Computed values

HfFe2B4 (Immm) / r²SCAN (remark: the magnetic order is undecided) / magnetic moment per atom 0.71 μB/atom
KNbTe2 (P-6m2) / r2SCAN+rVV10 / bulk elastic modulus 49 GPa
BaIn2O4 (Pnma), (100) surface plane / r²SCAN / surface formation energy 0.92 J/m2
Cd9In14GeS32 (R3m), (11-20) surface plane / r²SCAN / surface formation energy 0.60 J/m2
Ba3SrGe2 (P21/m), (100) surface / r²SCAN / adsorption energy of the undissociated NH3 molecule with the r²SCAN meta-GGA -0.58 eV
KZn7Pd7NbF48 (P1) / PBEsol / calculated E_g 1.52 eV
BaMg3ZnTe5 (P213) / r2SCAN+rVV10 / ΔE_f -1.08 eV/atom
MgNi8Zn10Ga2Ge3 (Cm) / RPBE (remark: relaxed again to a volume 9% larger than its try's) / DFT-RPBE CO adsorption energy -1.14 eV
KCu2H3P2O8F2 (C2/m) / r²SCAN / bulk elastic modulus 47 GPa
K5In(CN2)3 (P1), (02-1) surface plane / r2SCAN+rVV10 (remark: may be polar) / surface formation energy 0.40 J/m2
Sc2Zr2GeS8 (C2/m) / Slack's formula on r2SCAN's elastic constants / lattice thermal conductivity at 300 K from the Slack model 5.8 W/(m K)
Li4MgN2 (C2/m) / r²SCAN / ΔE_f -0.55 eV/atom